LaCo2Al2B (No. 123)
functional: r2SCAN
theoretical bandgap: 0.00 eV